InIrRhHf (I-4m2, No. 119), 193Ir Mössbauer parameters; r2SCAN; Ir isomer shift relative to Ir metal: 0.07 mm/s
IrPt4Zn5 (P4/mmm), 193Ir Mössbauer spectrum; r2SCAN; Ir isomer shift relative to Ir metal: -0.79 mm/s
Ir4PrB4 (P42/n, No. 86), 193Ir Mössbauer parameters; r2SCAN; Ir isomer shift relative to Ir metal: 0.07 mm/s
IrAgCsF6 (C2, No. 5), 193Ir Mössbauer parameters; r2SCAN; Ir isomer shift relative to Ir metal: -1.71 mm/s
Ga2Ir2YLa (P-3m1, No. 164), 193Ir Mössbauer parameters; r2SCAN; Ir isomer shift relative to Ir metal: 1.18 mm/s
Mg3Ir2Cu (Cmmm), 193Ir Mössbauer spectrum; r2SCAN; Ir isomer shift relative to Ir metal: -0.29 mm/s
CrRhIr (I4mm), 193Ir Mössbauer spectrum; r2SCAN; Ir isomer shift relative to Ir metal: 0.93 mm/s
LiBaIrF6 (P312), 193Ir Mössbauer spectrum; r2SCAN; Ir isomer shift relative to Ir metal: -3.12 mm/s
IrKAsO6 (P312, No. 149), 193Ir Mössbauer parameters; r2SCAN; Ir isomer shift relative to Ir metal: 0.78 mm/s
AgIrY4 (F-43m, No. 216), 193Ir Mössbauer parameters; r2SCAN; Ir isomer shift relative to Ir metal: 2.73 mm/s
Ga2IrNiLa (I-4m2, No. 119), 193Ir Mössbauer parameters; r2SCAN; Ir isomer shift relative to Ir metal: 0.24 mm/s
Ga2Ir2Co2FeTi (P-4m2, No. 115), 193Ir Mössbauer parameters; r2SCAN; Ir isomer shift relative to Ir metal: 0.61 mm/s
Gd2Ir2Cu (Immm), 193Ir Mössbauer spectrum; r2SCAN; Ir isomer shift relative to Ir metal: 1.73 mm/s
CuIr2Ta (I4/mmm, No. 139), 193Ir Mössbauer parameters; r2SCAN; Ir isomer shift relative to Ir metal: 0.64 mm/s
CuIrRhMg3Y3 (P-6, No. 174), 193Ir Mössbauer parameters; r2SCAN; Ir isomer shift relative to Ir metal: 2.16 mm/s
IrPt3Te8 (C2/m, No. 12), 193Ir Mössbauer parameters; r²SCAN+rVV10; Ir isomer shift relative to Ir metal: -0.59 mm/s